DFT results

vdW-DF run on InGa4AlAs6 (indium gallium aluminum arsenide) [Pmm2, no. 25] (remark: doubtful: it includes the strain energy of another functional's geometry) finished: enthalpy of formation = -0.34 eV atom⁻¹
SCAN run on Mg6Rh2Pt intermetallic [P-3m1, no. 164] (remark: doubtful: it includes the strain energy of another functional's geometry) finished: enthalpy of formation = -0.57 eV atom⁻¹
rev-vdW-DF2 run on HfSn2S6 (hafnium tin sulfide) [P-31m, no. 162] finished: enthalpy of formation = -0.85 eV atom⁻¹
DFT-PBEsol run on In2S2Se [I41md, no. 109] finished: enthalpy of formation = -0.51 eV atom⁻¹
MS0 run on HfPt6Ge6 [P6/mmm] (remark: doubtful: it includes the strain energy of another functional's geometry) finished: enthalpy of formation = -0.29 eV atom⁻¹
SevenNet-l3i5 (machine-learned potential) run on UTi2 intermetallic [Fd-3m, no. 227] finished: enthalpy of formation = 0.26 eV atom⁻¹
LAK run on Pd4Cu2InGa intermetallic [I4/mmm, no. 139] finished: enthalpy of formation = -0.39 eV atom⁻¹
DFT-r2SCAN run on Mg3Be2Se4Te [Imm2] finished: enthalpy of formation = -1.09 eV atom⁻¹
PET-OMAD-S (machine-learned potential) run on Cu3Au-type TiPt3 finished: enthalpy of formation = -0.88 eV atom⁻¹
DFT-HSE06 run on GaAlAsBi [Pmn21, no. 31] (remark: doubtful: it includes the strain energy of another functional's geometry) finished: enthalpy of formation = -0.21 eV atom⁻¹
DFT-HSE06 run on LaPtGa2 intermetallic [Cmmm, no. 65] (remark: doubtful: it includes the strain energy of another functional's geometry) finished: enthalpy of formation = -1.03 eV atom⁻¹
DFT-PBEsol run on Mn2SbBi [R-3m] finished: enthalpy of formation = 0.32 eV atom⁻¹
r2SCAN+SOC run on NbWMoSe6 (niobium tungsten molybdenum selenide) [Cm, no. 8] (remark: doubtful: it includes the strain energy of another functional's geometry) finished: enthalpy of formation = -0.77 eV atom⁻¹
SOGGA11 run on Al4Nb3C6 (aluminum niobium carbide) [R-3m, no. 166] finished: enthalpy of formation = -0.59 eV atom⁻¹
DFT-HSE06 run on ScRu2 intermetallic [Fd-3m, no. 227] finished: enthalpy of formation = -0.39 eV atom⁻¹
SCAN run on Sr4Sb2Se [I4/mmm, no. 139] finished: enthalpy of formation = -1.31 eV atom⁻¹
DFT-HSE06 run on Ba2RuZnO6 [Fm-3m] (remark: not the ground state) finished: enthalpy of formation = -1.80 eV atom⁻¹
DFT-r2SCAN run on W2CoPtNi2 [P4mm] finished: enthalpy of formation = 0.05 eV atom⁻¹
DFT-PBEsol run on ScRh2NiB (scandium rhodium nickel boride) [P4/mmm, no. 123] finished: enthalpy of formation = -0.72 eV atom⁻¹
optB88-vdW run on PbCd2ZnSe4 (lead cadmium zinc selenide) [Pm, no. 6] finished: enthalpy of formation = -0.55 eV atom⁻¹
DFT-HSE06 run on Nb3Ru2Mo2 intermetallic [R-3m, no. 166] finished: enthalpy of formation = -0.04 eV atom⁻¹
DFT-r2SCAN run on Hf3N4 [Pnma] finished: enthalpy of formation = -1.87 eV atom⁻¹
MACE-MPA-0 (machine-learned potential) run on HfZrTaTe6 [P3m1] (remark: doubtful: it includes the strain energy of another functional's geometry) finished: enthalpy of formation = -0.68 eV atom⁻¹
DFT-PBEsol run on Fe14CoCd intermetallic [Cmmm, no. 65] finished: enthalpy of formation = 0.12 eV atom⁻¹